Q: What does HISS+SOC give for HfTa2C2 (space group Immm, no. 71)?
A: The density of states within about 0.4 eV of the Fermi level is 0.230 states/eV per atom.

Q: What does HSEsol give for Ba2Zn4Bi3P (space group C222, no. 21)?
A: The density of states within about 0.4 eV of the Fermi level is 0.251 states/eV per atom and the energy of mixing from BaZn2Bi2 and BaZn2P2 in the I4/mmm structure is 31.67 meV/atom.